## rhenium monosilicide (space group P2_13, cubic)
r2SCANh results
formation energy: -0.3 eV/atom
experiment: formation enthalpy -52.7 kJ/mol (cubic, 298 K, uncertainty 20.9 kJ/mol)